First-principles data

r²SCAN-D4//ωB97X-D3(BJ) run on the gas-phase dissociative electron attachment e⁻ + Ni(EtCp)F → Ni(EtCp)⁻ + F (remark: not checked against measurements; a ground state's spin is unsure) finished: thermochemical onset at 0 K = 4.73 eV
CCSD(T)//ωB97X-D3(BJ) run on electron-impact polar dissociation of Mn(OAc) gas to OAc⁻ + Mn⁺ (remark: not checked against measurements) finished: thermochemical onset at 0 K = 7.98 eV
B2GP-PLYP-D3(BJ)//ωB97X-D3(BJ) run on gas-phase ion-pair formation e⁻ + Ca(allyl)2 → Ca(allyl)⁺ + allyl⁻ + e⁻ (remark: not checked against measurements) finished: thermochemical onset at 0 K = 7.36 eV
r²SCAN-D4//ωB97X-D3(BJ) run on fragmentation of an isolated AlCl(NH₃) molecule into AlCl⁻ and NH₃ upon electron attachment (remark: not checked against measurements) finished: thermochemical onset at 0 K = 0.19 eV
r²SCAN-D4//ωB97X-D3(BJ) run on gas-phase dissociative ionization e⁻ + InH2(tBu) → InH(tBu) + H⁺ + 2 e⁻ (remark: not checked against measurements) finished: thermochemical onset at 0 K = 16.41 eV
PBE0-D3(BJ)//ωB97X-D3(BJ) run on the gas-phase dissociative ionization e⁻ + SnH3(vinyl) → SnH2(vinyl) + H⁺ + 2 e⁻ (remark: not checked against measurements) finished: thermochemical onset at 0 K = 16.70 eV
CCSD(T)//ωB97X-D3(BJ) run on reaction GeFCl(g) + e⁻ → GeF⁺(g) + Cl⁻(g) + e⁻ (remark: not checked against measurements) finished: thermochemical onset at 0 K = 8.16 eV
PBE0-D3(BJ)//ωB97X-D3(BJ) run on gas-phase EI fragmentation SnClBr + e⁻ → [SnCl]⁺ + Br + 2e⁻ (remark: not checked against measurements) finished: thermochemical onset at 0 K = 10.59 eV
ωB97M-V//ωB97X-D3(BJ) run on gas-phase dissociative electron attachment e⁻ + BCl2(OiPr) → BCl(OiPr)⁻ (as loosely held pieces) + Cl (remark: not checked against measurements) finished: thermochemical onset at 0 K = 3.92 eV
PBE0-D3(BJ)//ωB97X-D3(BJ) run on gas-phase negative ion formation via e⁻ + WFCl₅ → WCl₅ + F⁻ (remark: not checked against measurements) finished: thermochemical onset at 0 K = 0.50 eV
B2GP-PLYP-D3(BJ)//ωB97X-D3(BJ) run on gas-phase dissociative electron attachment e⁻ + iPrCpH → C7H9⁻ (SMILES C[CH]C1=CC=CC1) + CH3, parent molecule: 1-isopropylcyclopentadiene (remark: not checked against measurements) finished: thermochemical onset at 0 K = 2.30 eV
r²SCAN-D4//ωB97X-D3(BJ) run on the gas-phase dissociative electron attachment e⁻ + Se(SiMe3)Cl → SeCl + SiMe3⁻ (remark: not checked against measurements) finished: thermochemical onset at 0 K = 2.54 eV
PBE0-D3(BJ)//ωB97X-D3(BJ) run on the gas-phase dissociative ionization e⁻ + InF3(thf) → InF3 + THF⁺ + 2 e⁻, thf: tetrahydrofuran (remark: not checked against measurements) finished: thermochemical onset at 0 K = 10.33 eV
B2GP-PLYP-D3(BJ)//ωB97X-D3(BJ) run on gas-phase dissociative ionization e⁻ + W(CO)4(CNMe) → W(CO)3(CNMe) + CO⁺ + 2 e⁻, CNMe: methyl isocyanide (remark: not checked against measurements) finished: thermochemical onset at 0 K = 16.03 eV
B2GP-PLYP-D3(BJ)//ωB97X-D3(BJ) run on fragmentation of an isolated SiH(OSiH₃) molecule into SiH⁻ and SiH₃O upon electron attachment (remark: not checked against measurements) finished: thermochemical onset at 0 K = 4.18 eV
r²SCAN-D4//ωB97X-D3(BJ) run on the gas-phase dissociative ionization e⁻ + Ni(OMe) → Ni + OCH3⁺ (rearranged) + 2 e⁻ (remark: not checked against measurements; the double hybrid and the other functionals disagree; an electronic state is unsure) finished: thermochemical onset at 0 K = 10.21 eV